Computed values

NbY2KO6 (No. 12)
functional: r2SCAN shifted to the HSE06 gap
refractive index along c* at a wavelength of 589 nm: 1.97
refractive index n along [100] at λ = 589 nm: 1.98
refractive index along the b axis at 589 nm: 1.99

NiCoCm2O6 (No. 148)
functional: r2SCAN+U
absolute local spin moment on Ni including SOC: 1.55 μ_B
absolute local spin moment on Co including SOC: 1.41 μ_B
Cm spin moment magnitude (with SOC): 6.19 μ_B
net spin moment with SOC: 3.00 μB per formula unit